Simulation summary

ordered MgCuAs0.5P0.5 (space group Imma, no. 74); HSE06; formation energy per atom: -0.49 eV atom⁻¹